Simulation summary

Crystal, Case, Theory, Remark, Result
gaseous CH2CHI, 10 Pa in 100 Pa of N2, unimolecular rate theory on PBE0-D3(BJ), the same calculation in ωB97M-V missed its lab check on main-group rates; faster routes may be missing, log10 of an upper bound on the total one-step unimolecular decomposition rate in s⁻¹ (100 °C) -22.1; log10 of an upper bound on the total one-step unimolecular decomposition rate in s⁻¹ (200 °C) -14.6; log10 of an upper bound on the total one-step unimolecular decomposition rate in s⁻¹ (300 °C) -9.7; log10 of an upper bound on the total one-step unimolecular decomposition rate in s⁻¹ (400 °C) -6.3; temperature at which an upper bound on the total one-step unimolecular decomposition rate reaches 0.01 s⁻¹ 600 °C
gaseous Al(MeCp)I2, 10 Pa mixed with 100 Pa of N2, unimolecular rate theory on ωB97M-V//PBE0-D3(BJ), this method missed its lab check on main-group rates, log10 of an upper bound on the total one-step unimolecular decomposition rate in s⁻¹ (100 °C) -18.3; log10 of an upper bound on the total one-step unimolecular decomposition rate in s⁻¹ (200 °C) -11.7; log10 of an upper bound on the total one-step unimolecular decomposition rate in s⁻¹ (300 °C) -7.4; log10 of an upper bound on the total one-step unimolecular decomposition rate in s⁻¹ (400 °C) -4.4; temperature at which an upper bound on the total one-step unimolecular decomposition rate reaches 0.01 s⁻¹ 495 °C
gaseous RuOF4, 10 Pa in 100 Pa of N2, unimolecular rate theory on ωB97M(2)//PBE0-D3(BJ), the same calculation in ωB97M-V missed its lab check on main-group rates, log10 of an upper bound on the total one-step unimolecular decomposition rate in s⁻¹ (100 °C) -23.4; log10 of an upper bound on the total one-step unimolecular decomposition rate in s⁻¹ (200 °C) -15.1; log10 of an upper bound on the total one-step unimolecular decomposition rate in s⁻¹ (300 °C) -9.9; log10 of an upper bound on the total one-step unimolecular decomposition rate in s⁻¹ (400 °C) -6.4; temperature at which an upper bound on the total one-step unimolecular decomposition rate reaches 0.01 s⁻¹ 600 °C
gaseous SiI3OCH(CH2N(CH3)2)(CH3), 10 Pa mixed with 100 Pa of N2, unimolecular rate theory on ωB97M-V//PBE0-D3(BJ), this method missed its lab check on main-group rates; faster routes may be missing, log10 of an upper bound on the total one-step unimolecular decomposition rate in s⁻¹ (100 °C) -16.9; log10 of an upper bound on the total one-step unimolecular decomposition rate in s⁻¹ (200 °C) -10.1; log10 of an upper bound on the total one-step unimolecular decomposition rate in s⁻¹ (300 °C) -5.5; log10 of an upper bound on the total one-step unimolecular decomposition rate in s⁻¹ (400 °C) -2.2; temperature at which an upper bound on the total one-step unimolecular decomposition rate reaches 0.01 s⁻¹ 405 °C
gaseous TiF3, 10 Pa in 100 Pa of N2, unimolecular rate theory on r2SCAN-D4//PBE0-D3(BJ), the same calculation in ωB97M-V missed its lab check on main-group rates, log10 of an upper bound on the total one-step unimolecular decomposition rate in s⁻¹ (100 °C) -72.3; log10 of an upper bound on the total one-step unimolecular decomposition rate in s⁻¹ (200 °C) -54.2; log10 of an upper bound on the total one-step unimolecular decomposition rate in s⁻¹ (300 °C) -42.4; log10 of an upper bound on the total one-step unimolecular decomposition rate in s⁻¹ (400 °C) -34.2
gaseous CH3NHCCH, 10 Pa mixed with 100 Pa of N2, unimolecular rate theory on ωB97M-V//PBE0-D3(BJ), this method missed its lab check on main-group rates; faster routes may be missing, log10 of an upper bound on the total one-step unimolecular decomposition rate in s⁻¹ (100 °C) -21.3; log10 of an upper bound on the total one-step unimolecular decomposition rate in s⁻¹ (200 °C) -13.2; log10 of an upper bound on the total one-step unimolecular decomposition rate in s⁻¹ (300 °C) -8.0; log10 of an upper bound on the total one-step unimolecular decomposition rate in s⁻¹ (400 °C) -4.6; temperature at which an upper bound on the total one-step unimolecular decomposition rate reaches 0.01 s⁻¹ 510 °C
gaseous Hhfac, "10 Pa in 100 Pa of N2, Hhfac: hexafluoroacetylacetone (enol), hfac: hexafluoroacetylacetonate", unimolecular rate theory on r2SCAN-D4//PBE0-D3(BJ), the same calculation in ωB97M-V missed its lab check on main-group rates; faster routes may be missing, log10 of an upper bound on the total one-step unimolecular decomposition rate in s⁻¹ (100 °C) -27.6; log10 of an upper bound on the total one-step unimolecular decomposition rate in s⁻¹ (200 °C) -17.3; log10 of an upper bound on the total one-step unimolecular decomposition rate in s⁻¹ (300 °C) -10.6; log10 of an upper bound on the total one-step unimolecular decomposition rate in s⁻¹ (400 °C) -5.9; temperature at which an upper bound on the total one-step unimolecular decomposition rate reaches 0.01 s⁻¹ 515 °C
gaseous PtF3, 10 Pa mixed with 100 Pa of N2, unimolecular rate theory on ωB97M-V//PBE0-D3(BJ), this method missed its lab check on main-group rates; spin-orbit coupling is treated only roughly, log10 of an upper bound on the total one-step unimolecular decomposition rate in s⁻¹ (100 °C) -18.1; log10 of an upper bound on the total one-step unimolecular decomposition rate in s⁻¹ (200 °C) -11.9; log10 of an upper bound on the total one-step unimolecular decomposition rate in s⁻¹ (300 °C) -7.9; log10 of an upper bound on the total one-step unimolecular decomposition rate in s⁻¹ (400 °C) -5.2; temperature at which an upper bound on the total one-step unimolecular decomposition rate reaches 0.01 s⁻¹ 575 °C
gaseous TaBr5, 10 Pa mixed with 100 Pa of N2, unimolecular rate theory on ωB97M-V//PBE0-D3(BJ), this method missed its lab check on main-group rates, log10 of an upper bound on the total one-step unimolecular decomposition rate in s⁻¹ (100 °C) -17.5; log10 of an upper bound on the total one-step unimolecular decomposition rate in s⁻¹ (200 °C) -10.3; log10 of an upper bound on the total one-step unimolecular decomposition rate in s⁻¹ (300 °C) -5.7; log10 of an upper bound on the total one-step unimolecular decomposition rate in s⁻¹ (400 °C) -2.6; temperature at which an upper bound on the total one-step unimolecular decomposition rate reaches 0.01 s⁻¹ 430 °C
gaseous WBr4, 10 Pa mixed with 100 Pa of N2, unimolecular rate theory on ωB97M(2)//PBE0-D3(BJ), the same calculation in ωB97M-V missed its lab check on main-group rates, log10 of an upper bound on the total one-step unimolecular decomposition rate in s⁻¹ (100 °C) -27.4; log10 of an upper bound on the total one-step unimolecular decomposition rate in s⁻¹ (200 °C) -18.3; log10 of an upper bound on the total one-step unimolecular decomposition rate in s⁻¹ (300 °C) -12.7; log10 of an upper bound on the total one-step unimolecular decomposition rate in s⁻¹ (400 °C) -8.8; temperature at which an upper bound on the total one-step unimolecular decomposition rate reaches 0.01 s⁻¹ 730 °C
gaseous Ir(hfac)(CO)2, "10 Pa in 100 Pa of N2, hfac: hexafluoroacetylacetonate", unimolecular rate theory on ωB97M(2)//PBE0-D3(BJ), the same calculation in ωB97M-V missed its lab check on main-group rates, log10 of an upper bound on the total one-step unimolecular decomposition rate in s⁻¹ (100 °C) -22.1; log10 of an upper bound on the total one-step unimolecular decomposition rate in s⁻¹ (200 °C) -13.8; log10 of an upper bound on the total one-step unimolecular decomposition rate in s⁻¹ (300 °C) -8.2; log10 of an upper bound on the total one-step unimolecular decomposition rate in s⁻¹ (400 °C) -4.3; temperature at which an upper bound on the total one-step unimolecular decomposition rate reaches 0.01 s⁻¹ 475 °C
gaseous Si2H6, 10 Pa mixed with 100 Pa of N2, unimolecular rate theory on r2SCAN-D4//PBE0-D3(BJ), the same calculation in ωB97M-V missed its lab check on main-group rates, log10 of an upper bound on the total one-step unimolecular decomposition rate in s⁻¹ (100 °C) -16.9; log10 of an upper bound on the total one-step unimolecular decomposition rate in s⁻¹ (200 °C) -9.9; log10 of an upper bound on the total one-step unimolecular decomposition rate in s⁻¹ (300 °C) -5.5; log10 of an upper bound on the total one-step unimolecular decomposition rate in s⁻¹ (400 °C) -2.6; temperature at which an upper bound on the total one-step unimolecular decomposition rate reaches 0.01 s⁻¹ 425 °C
gaseous WOF, 10 Pa in 100 Pa of N2, unimolecular rate theory on r2SCAN-D4//PBE0-D3(BJ), the same calculation in ωB97M-V missed its lab check on main-group rates; spin-orbit coupling is treated only roughly; a ground state's spin is unsure, log10 of an upper bound on the total one-step unimolecular decomposition rate in s⁻¹ (100 °C) -75.6; log10 of an upper bound on the total one-step unimolecular decomposition rate in s⁻¹ (200 °C) -57.6; log10 of an upper bound on the total one-step unimolecular decomposition rate in s⁻¹ (300 °C) -45.8; log10 of an upper bound on the total one-step unimolecular decomposition rate in s⁻¹ (400 °C) -37.6
gaseous cyclo[C(CH2CH3)(SiH3)CHCHCHCH], 10 Pa mixed with 100 Pa of N2, unimolecular rate theory on ωB97M-V//PBE0-D3(BJ), this method missed its lab check on main-group rates; faster routes may be missing, log10 of an upper bound on the total one-step unimolecular decomposition rate in s⁻¹ (100 °C) -20.0; log10 of an upper bound on the total one-step unimolecular decomposition rate in s⁻¹ (200 °C) -11.5; log10 of an upper bound on the total one-step unimolecular decomposition rate in s⁻¹ (300 °C) -5.9; log10 of an upper bound on the total one-step unimolecular decomposition rate in s⁻¹ (400 °C) -1.9; temperature at which an upper bound on the total one-step unimolecular decomposition rate reaches 0.01 s⁻¹ 395 °C
gaseous CoCp(CO)2, 10 Pa mixed with 100 Pa of N2, unimolecular rate theory on ωB97M(2)//PBE0-D3(BJ), "the same calculation in ωB97M-V missed its lab check on main-group rates; the fastest channel needs a change of spin, so may be far slower; far from the other functionals", log10 of an upper bound on the total one-step unimolecular decomposition rate in s⁻¹ (100 °C) -23.4; log10 of an upper bound on the total one-step unimolecular decomposition rate in s⁻¹ (200 °C) -14.5; log10 of an upper bound on the total one-step unimolecular decomposition rate in s⁻¹ (300 °C) -8.8; log10 of an upper bound on the total one-step unimolecular decomposition rate in s⁻¹ (400 °C) -4.8; temperature at which an upper bound on the total one-step unimolecular decomposition rate reaches 0.01 s⁻¹ 490 °C
gaseous CH3CH(CH3)CH2CH(CH3)CH3, 10 Pa mixed with 100 Pa of N2, unimolecular rate theory on CCSD(T)//PBE0-D3(BJ), the same calculation in ωB97M-V missed its lab check on main-group rates, log10 of an upper bound on the total one-step unimolecular decomposition rate in s⁻¹ (100 °C) -29.5; log10 of an upper bound on the total one-step unimolecular decomposition rate in s⁻¹ (200 °C) -18.8; log10 of an upper bound on the total one-step unimolecular decomposition rate in s⁻¹ (300 °C) -11.8; log10 of an upper bound on the total one-step unimolecular decomposition rate in s⁻¹ (400 °C) -6.9; temperature at which an upper bound on the total one-step unimolecular decomposition rate reaches 0.01 s⁻¹ 540 °C
gaseous Al(iPr-amd)(CH3)2, "10 Pa in 100 Pa of N2, iPr-amd: N,N'-diisopropylacetamidinate", unimolecular rate theory on ωB97M-V//PBE0-D3(BJ), this method missed its lab check on main-group rates, log10 of an upper bound on the total one-step unimolecular decomposition rate in s⁻¹ (100 °C) -22.2; log10 of an upper bound on the total one-step unimolecular decomposition rate in s⁻¹ (200 °C) -14.6; log10 of an upper bound on the total one-step unimolecular decomposition rate in s⁻¹ (300 °C) -9.4; log10 of an upper bound on the total one-step unimolecular decomposition rate in s⁻¹ (400 °C) -5.4; temperature at which an upper bound on the total one-step unimolecular decomposition rate reaches 0.01 s⁻¹ 505 °C
gaseous SiI4, 10 Pa mixed with 100 Pa of N2, unimolecular rate theory on CCSD(T)//PBE0-D3(BJ), the same calculation in ωB97M-V missed its lab check on main-group rates, log10 of an upper bound on the total one-step unimolecular decomposition rate in s⁻¹ (100 °C) -21.1; log10 of an upper bound on the total one-step unimolecular decomposition rate in s⁻¹ (200 °C) -13.7; log10 of an upper bound on the total one-step unimolecular decomposition rate in s⁻¹ (300 °C) -9.0; log10 of an upper bound on the total one-step unimolecular decomposition rate in s⁻¹ (400 °C) -5.8; temperature at which an upper bound on the total one-step unimolecular decomposition rate reaches 0.01 s⁻¹ 585 °C
gaseous [CH3][N]1[SiH]2[N]([CH3])[C]12[CH3], 10 Pa mixed with 100 Pa of N2, unimolecular rate theory on ωB97M(2)//PBE0-D3(BJ), the same calculation in ωB97M-V missed its lab check on main-group rates; faster routes may be missing, log10 of an upper bound on the total one-step unimolecular decomposition rate in s⁻¹ (100 °C) -21.3; log10 of an upper bound on the total one-step unimolecular decomposition rate in s⁻¹ (200 °C) -12.9; log10 of an upper bound on the total one-step unimolecular decomposition rate in s⁻¹ (300 °C) -7.4; log10 of an upper bound on the total one-step unimolecular decomposition rate in s⁻¹ (400 °C) -3.5; temperature at which an upper bound on the total one-step unimolecular decomposition rate reaches 0.01 s⁻¹ 450 °C
gaseous Ir(C2H4)2Cp, 10 Pa in 100 Pa of N2, unimolecular rate theory on ωB97M-V//PBE0-D3(BJ), this method missed its lab check on main-group rates, log10 of an upper bound on the total one-step unimolecular decomposition rate in s⁻¹ (100 °C) -9.6; log10 of an upper bound on the total one-step unimolecular decomposition rate in s⁻¹ (200 °C) -3.6; log10 of an upper bound on the total one-step unimolecular decomposition rate in s⁻¹ (300 °C) 0.3; log10 of an upper bound on the total one-step unimolecular decomposition rate in s⁻¹ (400 °C) 2.9; temperature at which an upper bound on the total one-step unimolecular decomposition rate reaches 0.01 s⁻¹ 235 °C
gaseous WO2F2, 10 Pa mixed with 100 Pa of N2, unimolecular rate theory on PBE0-D3(BJ), the same calculation in ωB97M-V missed its lab check on main-group rates, log10 of an upper bound on the total one-step unimolecular decomposition rate in s⁻¹ (100 °C) -62.4; log10 of an upper bound on the total one-step unimolecular decomposition rate in s⁻¹ (200 °C) -45.8; log10 of an upper bound on the total one-step unimolecular decomposition rate in s⁻¹ (300 °C) -35.1; log10 of an upper bound on the total one-step unimolecular decomposition rate in s⁻¹ (400 °C) -27.7
gaseous SiF2I2, 10 Pa mixed with 100 Pa of N2, unimolecular rate theory on ωB97M-V//PBE0-D3(BJ), this method missed its lab check on main-group rates, log10 of an upper bound on the total one-step unimolecular decomposition rate in s⁻¹ (100 °C) -26.0; log10 of an upper bound on the total one-step unimolecular decomposition rate in s⁻¹ (200 °C) -17.5; log10 of an upper bound on the total one-step unimolecular decomposition rate in s⁻¹ (300 °C) -12.1; log10 of an upper bound on the total one-step unimolecular decomposition rate in s⁻¹ (400 °C) -8.4; temperature at which an upper bound on the total one-step unimolecular decomposition rate reaches 0.01 s⁻¹ 710 °C
gaseous cyclo[C(CH2CH3)(SiCl3)CHCHCHCH], 10 Pa mixed with 100 Pa of N2, unimolecular rate theory on ωB97M(2)//PBE0-D3(BJ), the same calculation in ωB97M-V missed its lab check on main-group rates; faster routes may be missing, log10 of an upper bound on the total one-step unimolecular decomposition rate in s⁻¹ (100 °C) -21.4; log10 of an upper bound on the total one-step unimolecular decomposition rate in s⁻¹ (200 °C) -12.4; log10 of an upper bound on the total one-step unimolecular decomposition rate in s⁻¹ (300 °C) -6.5; log10 of an upper bound on the total one-step unimolecular decomposition rate in s⁻¹ (400 °C) -2.4; temperature at which an upper bound on the total one-step unimolecular decomposition rate reaches 0.01 s⁻¹ 410 °C
gaseous C2H2, 10 Pa mixed with 100 Pa of N2, unimolecular rate theory on r2SCAN-D4//PBE0-D3(BJ), the same calculation in ωB97M-V missed its lab check on main-group rates; faster routes may be missing, log10 of an upper bound on the total one-step unimolecular decomposition rate in s⁻¹ (100 °C) -62.4; log10 of an upper bound on the total one-step unimolecular decomposition rate in s⁻¹ (200 °C) -46.5; log10 of an upper bound on the total one-step unimolecular decomposition rate in s⁻¹ (300 °C) -36.2; log10 of an upper bound on the total one-step unimolecular decomposition rate in s⁻¹ (400 °C) -29.0
gaseous Ir(EtCp)(CO)2, 10 Pa mixed with 100 Pa of N2, unimolecular rate theory on CCSD(T)//PBE0-D3(BJ), "the same calculation in ωB97M-V missed its lab check on main-group rates; the fastest channel needs a change of spin, so may be far slower; a ground state's spin is unsure", log10 of an upper bound on the total one-step unimolecular decomposition rate in s⁻¹ (100 °C) -20.7; log10 of an upper bound on the total one-step unimolecular decomposition rate in s⁻¹ (200 °C) -12.3; log10 of an upper bound on the total one-step unimolecular decomposition rate in s⁻¹ (300 °C) -6.9; log10 of an upper bound on the total one-step unimolecular decomposition rate in s⁻¹ (400 °C) -3.1; temperature at which an upper bound on the total one-step unimolecular decomposition rate reaches 0.01 s⁻¹ 435 °C
gaseous HCl, 10 Pa mixed with 100 Pa of N2, unimolecular rate theory on r2SCAN-D4//PBE0-D3(BJ), the same calculation in ωB97M-V missed its lab check on main-group rates, log10 of an upper bound on the total one-step unimolecular decomposition rate in s⁻¹ (100 °C) -52.3; log10 of an upper bound on the total one-step unimolecular decomposition rate in s⁻¹ (200 °C) -39.8; log10 of an upper bound on the total one-step unimolecular decomposition rate in s⁻¹ (300 °C) -31.7; log10 of an upper bound on the total one-step unimolecular decomposition rate in s⁻¹ (400 °C) -26.0
gaseous MoCl3, 10 Pa mixed with 100 Pa of N2, unimolecular rate theory on r2SCAN-D4//PBE0-D3(BJ), the same calculation in ωB97M-V missed its lab check on main-group rates, log10 of an upper bound on the total one-step unimolecular decomposition rate in s⁻¹ (100 °C) -40.6; log10 of an upper bound on the total one-step unimolecular decomposition rate in s⁻¹ (200 °C) -29.3; log10 of an upper bound on the total one-step unimolecular decomposition rate in s⁻¹ (300 °C) -22.1; log10 of an upper bound on the total one-step unimolecular decomposition rate in s⁻¹ (400 °C) -17.1
gaseous Co(CH2CHCH2)(CO)3, 10 Pa mixed with 100 Pa of N2, unimolecular rate theory on PBE0-D3(BJ), the same calculation in ωB97M-V missed its lab check on main-group rates, log10 of an upper bound on the total one-step unimolecular decomposition rate in s⁻¹ (100 °C) 2.8; log10 of an upper bound on the total one-step unimolecular decomposition rate in s⁻¹ (200 °C) 4.9; log10 of an upper bound on the total one-step unimolecular decomposition rate in s⁻¹ (300 °C) 5.8; log10 of an upper bound on the total one-step unimolecular decomposition rate in s⁻¹ (400 °C) 6.3
gaseous PtF5, 10 Pa mixed with 100 Pa of N2, unimolecular rate theory on r2SCAN-D4//PBE0-D3(BJ), the same calculation in ωB97M-V missed its lab check on main-group rates; spin-orbit coupling is treated only roughly, log10 of an upper bound on the total one-step unimolecular decomposition rate in s⁻¹ (100 °C) -5.7; log10 of an upper bound on the total one-step unimolecular decomposition rate in s⁻¹ (200 °C) -1.8; log10 of an upper bound on the total one-step unimolecular decomposition rate in s⁻¹ (300 °C) 0.6; log10 of an upper bound on the total one-step unimolecular decomposition rate in s⁻¹ (400 °C) 2.2; temperature at which an upper bound on the total one-step unimolecular decomposition rate reaches 0.01 s⁻¹ 195 °C
gaseous HfF4, 10 Pa mixed with 100 Pa of N2, unimolecular rate theory on ωB97M-V//PBE0-D3(BJ), this method missed its lab check on main-group rates; faster routes may be missing, log10 of an upper bound on the total one-step unimolecular decomposition rate in s⁻¹ (100 °C) -76.8; log10 of an upper bound on the total one-step unimolecular decomposition rate in s⁻¹ (200 °C) -55.9; log10 of an upper bound on the total one-step unimolecular decomposition rate in s⁻¹ (300 °C) -43.1; log10 of an upper bound on the total one-step unimolecular decomposition rate in s⁻¹ (400 °C) -34.3
gaseous HfBr4, 10 Pa mixed with 100 Pa of N2, unimolecular rate theory on CCSD(T)//PBE0-D3(BJ), the same calculation in ωB97M-V missed its lab check on main-group rates, log10 of an upper bound on the total one-step unimolecular decomposition rate in s⁻¹ (100 °C) -43.6; log10 of an upper bound on the total one-step unimolecular decomposition rate in s⁻¹ (200 °C) -30.8; log10 of an upper bound on the total one-step unimolecular decomposition rate in s⁻¹ (300 °C) -22.6; log10 of an upper bound on the total one-step unimolecular decomposition rate in s⁻¹ (400 °C) -17.1
gaseous cyclo[CH(CH2CH3)CH2CH2CH2CH2], 10 Pa mixed with 100 Pa of N2, unimolecular rate theory on ωB97M(2)//PBE0-D3(BJ), the same calculation in ωB97M-V missed its lab check on main-group rates; faster routes may be missing, log10 of an upper bound on the total one-step unimolecular decomposition rate in s⁻¹ (100 °C) -30.4; log10 of an upper bound on the total one-step unimolecular decomposition rate in s⁻¹ (200 °C) -19.6; log10 of an upper bound on the total one-step unimolecular decomposition rate in s⁻¹ (300 °C) -12.7; log10 of an upper bound on the total one-step unimolecular decomposition rate in s⁻¹ (400 °C) -7.7; temperature at which an upper bound on the total one-step unimolecular decomposition rate reaches 0.01 s⁻¹ 570 °C